Calculated properties

r2SCAN-D4//ωB97X-D3(BJ) predicts that gaseous BCl2(hmds) (name: (bis(trimethylsilyl)amino)dichloroborane) (remark: not checked against measurements; the ion is at best metastable; a dipole-bound anion wouldn't show in this basis) has an electron affinity E(optimized neutral) − E(optimized anion) of 0.24 eV.
ωB97M-V//ωB97X-D3(BJ) gives gaseous VCp(OH) (name: (cyclopentadienyl)(hydroxo)vanadium) (remark: not checked against measurements; the ion is at best metastable) an electron affinity E(optimized neutral) − E(optimized anion) of -0.30 eV and an anion vertical electron detachment energy (VEDE) of 0.22 eV.
ωB97M-V//ωB97X-D3(BJ) gives gaseous CoCl(thf) (name: chloro(tetrahydrofuran)cobalt) (remark: not checked against measurements) an adiabatic electron affinity (optimised anion fragmented but still loosely held together) of 0.34 eV.
CCSD(T)//ωB97X-D3(BJ) gives gaseous SnH2(NMe2)2 (name: bis(dimethylamido)dihydridotin) (remark: not checked against measurements; the ion is at best metastable) an electron affinity E(optimized neutral) − E(optimized anion) of -0.02 eV and an anion vertical electron detachment energy (VEDE) of 1.23 eV.
B2GP-PLYP-D3(BJ)//ωB97X-D3(BJ) predicts that gaseous ZrH2 (name: zirconium dihydride) (remark: this method's mean absolute error is over its lab check's limit; spin-contaminated) has an electron affinity E(optimized neutral) − E(optimized anion) of 0.58 eV.
B2GP-PLYP-D3(BJ)//ωB97X-D3(BJ) gives gaseous Hf(CF3)(NMe2)3 (name: tris(dimethylamido)(trifluoromethyl)hafnium) (remark: not checked against measurements; the ion is at best metastable; a dipole-bound anion wouldn't show in this basis) an electron affinity E(optimized neutral) − E(optimized anion) of -0.26 eV.
r2SCAN-D4//ωB97X-D3(BJ) predicts that gaseous Ge(NH2)(dmamp) (name: amido(1-dimethylamino-2-methyl-2-propoxo)germanium) (remark: not checked against measurements; the ion is at best metastable; a dipole-bound anion wouldn't show in this basis) has an adiabatic electron affinity (AEA) for forming the rearranged anion of -0.20 eV.
r2SCAN-D4//ωB97X-D3(BJ) gives gaseous NbO2 (name: niobium dioxide) an electron affinity E(optimized neutral) − E(optimized anion) of 1.66 eV.
PBE0-D3(BJ)//ωB97X-D3(BJ) gives gaseous Zr(NMe2)3(OSiH3) (name: tris(dimethylamido)(siloxo)zirconium) (remark: not checked against measurements; the ion is at best metastable) an electron affinity E(optimized neutral) − E(optimized anion) of -0.27 eV and an anion vertical electron detachment energy (VEDE) of 0.73 eV.
ωB97M-V//ωB97X-D3(BJ) predicts that gaseous Mo(MeCp)(CO)2 (name: dicarbonyl(methylcyclopentadienyl)molybdenum) has an electron affinity E(optimized neutral) − E(optimized anion) of 1.43 eV.
PBE0-D3(BJ)//ωB97X-D3(BJ) predicts that gaseous B(NH3) (name: ammineboron) (remark: not checked against measurements; the neutral has a lower form; this method's vertical and adiabatic electronic energies are in an impossible order, so at least one is poor) has an adiabatic electron affinity (optimised anion fragmented but still loosely held together) of 3.45 eV.
ωB97M-V//ωB97X-D3(BJ) predicts that gaseous Pt(CO)(py) (name: carbonyl(pyridine)platinum) (remark: not checked against measurements) has an electron affinity E(optimized neutral) − E(optimized anion) of 0.73 eV.
B2GP-PLYP-D3(BJ)//ωB97X-D3(BJ) gives gaseous TaOCl (name: chlorooxotantalum) (remark: not checked against measurements; a ground state's spin is unsure; lacks the spin-orbit correction; lacks much of the ion's spin-orbit lowering) an electron affinity E(optimized neutral) − E(optimized anion) of 1.72 eV.
r2SCAN-D4//ωB97X-D3(BJ) gives gaseous Ni(CO)2 (name: dicarbonylnickel) (remark: the double hybrid and the other functionals disagree) an electron affinity E(optimized neutral) − E(optimized anion) of 0.78 eV.
ωB97M-V//ωB97X-D3(BJ) gives gaseous NbO(OH)(OiPr) (name: hydroxo(isopropoxo)oxoniobium) (remark: not checked against measurements) an electron affinity E(optimized neutral) − E(optimized anion) of 0.93 eV.
ωB97M-V//ωB97X-D3(BJ) gives gaseous Hf(vinyl)(NMe2)2 (name: bis(dimethylamido)(vinyl)hafnium) (remark: not checked against measurements) an electron affinity E(optimized neutral) − E(optimized anion) of 0.09 eV.
ωB97M-V//ωB97X-D3(BJ) predicts that gaseous ZrH(vinyl)2 (name: hydridodivinylzirconium) (remark: not checked against measurements; a ground state's spin is unsure) has an adiabatic electron affinity (AEA) for forming the rearranged anion of 0.53 eV.
B2GP-PLYP-D3(BJ)//ωB97X-D3(BJ) predicts that gaseous TiH4 (name: titanium tetrahydride) (remark: this method's mean absolute error is over its lab check's limit) has an electron affinity E(optimized neutral) − E(optimized anion) of 1.63 eV.
B2GP-PLYP-D3(BJ)//ωB97X-D3(BJ) predicts that gaseous SbMe2(NHtBu) (name: (tert-butylamido)dimethylantimony) (remark: not checked against measurements; the ion is at best metastable) has an electron affinity E(optimized neutral) − E(optimized anion) of -0.70 eV and an anion vertical electron detachment energy (VEDE) of 0.74 eV.
ωB97M-V//ωB97X-D3(BJ) predicts that gaseous Co(vtms)(CO)2 (name: dicarbonyl(vinyltrimethylsilane)cobalt) (remark: not checked against measurements) has an electron affinity E(optimized neutral) − E(optimized anion) of 1.30 eV.
r2SCAN-D4//ωB97X-D3(BJ) predicts that gaseous RhO2 (name: rhodium dioxide) has an electron affinity E(optimized neutral) − E(optimized anion) of 2.53 eV.
PBE0-D3(BJ)//ωB97X-D3(BJ) gives gaseous Cr(CO)3 (name: tricarbonylchromium) (remark: a ground state's spin is unsure) an electron affinity E(optimized neutral) − E(optimized anion) of 1.39 eV.
B2GP-PLYP-D3(BJ)//ωB97X-D3(BJ) gives gaseous TiH (name: titanium monohydride) (remark: this method's mean absolute error is over its lab check's limit) an electron affinity E(optimized neutral) − E(optimized anion) of 0.63 eV.
ωB97M-V//ωB97X-D3(BJ) gives gaseous B(iPr)2 (name: diisopropylboron) (remark: not checked against measurements) an electron affinity E(optimized neutral) − E(optimized anion) of 0.29 eV.
ωB97M-V//ωB97X-D3(BJ) gives gaseous MoCl4(thf) (name: tetrachloro(tetrahydrofuran)molybdenum) (remark: not checked against measurements) an electron affinity E(optimized neutral) − E(optimized anion) of 2.74 eV.
ωB97M-V//ωB97X-D3(BJ) gives gaseous VCl2(NHtBu) (name: (tert-butylamido)dichlorovanadium) (remark: not checked against measurements) an adiabatic electron affinity (AEA) for forming the rearranged anion of 1.95 eV.
ωB97M-V//ωB97X-D3(BJ) predicts that gaseous P(OtBu)2 (name: bis(tert-butoxo)phosphorus) (remark: not checked against measurements) has an electron affinity E(optimized neutral) − E(optimized anion) of 0.64 eV.
CCSD(T)//ωB97X-D3(BJ) gives gaseous AuCl (name: gold monochloride) an electron affinity E(optimized neutral) − E(optimized anion) of 2.15 eV.
r2SCAN-D4//ωB97X-D3(BJ) predicts that gaseous W(CO)5(NCMe) (name: (acetonitrile)pentacarbonyltungsten) (remark: not checked against measurements; the ion may have a lower form) has an adiabatic electron affinity (optimised anion fragmented but still loosely held together) of 1.18 eV.
CCSD(T)//ωB97X-D3(BJ) gives gaseous NiO2 (name: nickel dioxide) (remark: a large triples correction; a ground state's spin is unsure) an electron affinity E(optimized neutral) − E(optimized anion) of 3.66 eV.